Calculated properties

Within rev-vdW-DF2 with HSE06 band edges, a Co substitutional on La in hexagonal La2O3 (P-3m1, #164) (with the pure elements as reservoirs) (remark: not checked against measurements) is found to have a formation energy with the Fermi level at midgap of 7.32 eV and a thermodynamically stable charge state at EF = E_VBM + Eg/2 of -1 e. Within rev-vdW-DF2 with HSE06 band edges, Ag on Ta's site in Ta3N5 (Cmcm) (on the 8f site with 6 N neighbours at a mean 2.09 Å, with the pure elements as reservoirs) (remark: not checked against measurements) is found to have a formation energy with the Fermi level at midgap of 8.15 eV and a thermodynamically stable charge state at EF = E_VBM + Eg/2 of 2 e. Within rev-vdW-DF2 with HSE06 band edges, a Cu interstitial in B1 PbS (with the pure elements as reservoirs) (remark: a lower state may be missing; not checked against measurements) is found to have a formation energy with the Fermi level at midgap of 1.02 eV and a thermodynamically stable charge state at EF = E_VBM + Eg/2 of 1 e. A Ni substitutional on Si in HfSiO4 (I4_1/amd, #141) (with the pure elements as reservoirs) was studied in HSE (remark: a hybrid suits this metal reservoir poorly; not checked against measurements), where its formation energy with the Fermi level at midgap equals 6.50 eV, its thermodynamically stable charge state at EF = E_VBM + Eg/2 equals -2 e, its defect formation energy ΔHD,q (q = +1, EF = EV) equals 8.39 eV, its defect formation energy ΔHD,q (q = 0, EF = EV) equals 8.88 eV, its defect formation energy ΔHD,q (q = -1, EF = EV) equals 10.16 eV and its defect formation energy ΔHD,q (q = -2, EF = EV) equals 13.74 eV. Within HSE, a Se substitutional on Te in Bi3SbTe6 (R-3m, #166) (an ordered alloy, on the 3a site with 6 Bi neighbours at a mean 3.26 Å, with the pure elements as reservoirs) (remark: not checked against measurements) is found to have a formation energy with the Fermi level at midgap of -0.23 eV, a thermodynamically stable charge state at EF = E_VBM + Eg/2 of 0.00 e and a defect formation energy ΔHD,q (q = 0, EF = EV) of -0.23 eV. Within HSE, a Ba substitutional on Zn in inverse spinel Zn2SnO4 (P4_122, #91) (on the 4c site with 4 O neighbours at a mean 1.99 Å, with the pure elements as reservoirs) (remark: not checked against measurements) is found to have a formation energy with the Fermi level at midgap of -1.17 eV, a thermodynamically stable charge state at EF = E_VBM + Eg/2 of 0.00 e, a defect formation energy ΔHD,q (q = +2, EF = EV) of -1.45 eV, a defect formation energy ΔHD,q (q = +1, EF = EV) of -1.36 eV and a defect formation energy ΔHD,q (q = 0, EF = EV) of -1.17 eV. I on S's site in zinc-blende ZnS (F-43m) (with the pure elements as reservoirs) was studied in HSE (remark: not checked against measurements), where its formation energy with the Fermi level at midgap equals 1.46 eV, its thermodynamically stable charge state at EF = E_VBM + Eg/2 equals 1 e and its defect formation energy ΔHD,q (q = +1, EF = EV) equals -0.22 eV. Within r²SCAN with HSE06 band edges, a Ba substitutional on Li in ferroelectric LiTaO3 (R3c, #161) (with the pure elements as reservoirs) (remark: not converged with the cell's size; not checked against measurements) is found to have a formation energy with the Fermi level at midgap of 0.14 eV and a thermodynamically stable charge state at EF = E_VBM + Eg/2 of 1 e.